r2SCAN+SOC predicts that Sb substituting for P in Tl3PO4 (P63) (1 in 4) (remark: doubtful: it includes the strain energy of another functional's geometry) has a substitution energy of 5.1 eV. r2SCAN+D3(BJ) gives As substituting for P in SrHfP2O8 (C2/m) (1 in 6) a substitution energy of 4.1 eV. DFT-r2SCAN predicts that a neutral vacancy on the palladium sublattice (V$_\text{Pd}$) (site 2 of 3) in Y$_{4}$Pd$_{3}$Ge (Pmm2, #25) (32-atom supercell, referenced to the pure elements) has an energy of formation of 2.1 eV. DFT-PBEsol gives Cd substituting for V in YVO4 (I41/amd) (1 in 6) a calculated maximum gap around the Fermi energy of 2.261 eV and a calculated highest occupied to lowest unoccupied eigenvalue gap of 0.000 eV. In experiments on undoped YVO4 (I41/amd), the band gap is 3.8 eV. HSEsol predicts that Ca$_{3}$Sn (P6$_{3}$/m, #176) has a density of states within about 0.2 eV of the Fermi energy of 0.263 states/eV per atom. DFT-r2SCAN predicts that the (11-20) NiCuAl$_{2}$ surface (R3m, #160) (t$_{film}$ = 5.5 Å) has a surface energy σ of 1.4 J m⁻². DFT-PBEsol gives V$_{2}$Co$_{2}$SiGe (P-4m2, #115) an average volume per atom of 13 Å^3/atom. DFT-PBEsol gives La$_{2}$PtAl$_{6}$Si$_{4}$ (R-3m, #166) an average volume per atom of 20 Å^3/atom. DFT-PBEsol gives PtNi$_{8}$ (I4/mmm, #139) a formation enthalpy of 0.0 eV atom⁻¹. DFT-PBEsol gives CsAgF$_{3}$ (C2/m, #12) an a of 8.928 angstrom, a b-axis lattice constant of 8.917 angstrom and a c-axis length of 4.339 angstrom. SG4 predicts that Si substituting for Al (site 2 of 4) in Mo3Al8 (C2/m) (1 in 24) has a substitution energy of 0.0 eV. DFT-r2SCAN gives SrNi$_{2}$Ga$_{2}$ (P4/nmm, #129) a formation enthalpy of -0.4 eV atom⁻¹. rev-vdW-DF2 gives MnBr$_{2}$ (P6$_{3}$mc, #186) a magnetic moment of 1.7 Bohr magnetons per atom. MACE-MPA-0 (machine-learned potential) predicts that a magnesium atom occupying an indium lattice site (Mg$_\text{In}$) (site 3 of 4) in In$_{4}$Sn$_{3}$O$_{12}$ (P1, #1) (sublattice concentration 1/8) has a substitution energy of -1.5 eV. DFT-PBEsol gives the (110) K$_{2}$HgTe$_{2}$ surface (C2/m, #12) (t$_{film}$ = 14.6 Å) a surface energy σ of 0.2 J m⁻². DFT-PBEsol gives a neutral H interstitial in CsGaBiH (P3m1) (36-atom cell) (remark: doubtful) a net spin magnetisation per cell of 0.250 Bohr magnetons and a maximum atom-resolved spin moment of 0.045 Bohr magnetons. DFT-HSE06 predicts that a rhenium atom occupying a copper lattice site (Re$_\text{Cu}$) in stannite-type Cu$_{2}$ZnSnS$_{4}$ (sublattice concentration 1/8) (remark: doubtful) has a net spin magnetisation per cell of 0.250 Bohr magnetons and a maximum atom-resolved spin moment of 0.020 Bohr magnetons. PET-OMat-S+D3(BJ) (machine-learned potential) gives an antimony atom occupying a tellurium lattice site (Sb$_\text{Te}$) (site 4 of 6) in Cd$_{6}$HgSeTe$_{6}$ (R3m, #160) (sublattice concentration 1/18) a substitution energy of 1.0 eV. DFT-PBEsol predicts that O substituting for N (next to 3 Nb and 3 Ti) in Ti2Nb2CN3 (C2/m) (16.7% O) has a density of states within about 0.4 eV of the Fermi energy of 0.388 states/eV per atom. MS-B86bl gives the (101) surface of HfMoN (P4/nmm) (8.8 Å film) an E$_{vac}$ − E$_{F}$ of 4.1 eV. DFT-HSE06 gives the (001) Pb$_{2}$SnS$_{3}$ surface (Immm, #71) (t$_{film}$ = 12.4 Å) a calculated minimum direct band gap of 1.440 eV. DFT-r2SCAN predicts that LaIr$_{2}$Ge$_{2}$ (P4/nmm, #129) has an average volume per atom of 19 Å^3/atom. HSE06+D3(BJ) predicts that a neutral W vacancy in NbWS4 (P1) (36-atom cell) has a density of states within about 0.4 eV of the Fermi energy of 0.396 states/eV per atom. DFT-PBEsol gives the (101) LaCoSb$_{2}$ surface (P4/nmm, #129) (t$_{film}$ = 4.0 Å) a density of states within about 0.2 eV of the Fermi energy of 0.540 states/eV per atom and a maximum atom-resolved spin moment of 0.000 Bohr magnetons.